According to transition-state theory on r2SCAN+rVV10, an Mo adatom at a close-packed step edge on Mo(110) (remark: this method missed its lab check on barriers; the slab's magnetism may be an artefact) has a terrace site-to-site jump frequency per path at 25 °C of 47 s⁻¹, a terrace site-to-site jump frequency per path at 100 °C of 6400 s⁻¹, a terrace site-to-site jump frequency per path at 250 °C of 1.7e+06 s⁻¹ and a terrace site-to-site jump frequency per path at 400 °C of 3.9e+07 s⁻¹. At the HSE06 level, a defect pair of As on a lattice site and a lattice vacancy in Si (charge 0, spin 1/2, about Cs symmetry) shows a net unpaired spin on all arsenic atoms combined of 0.01 electrons and a net unpaired spin on all silicon atoms combined of 0.99 electrons.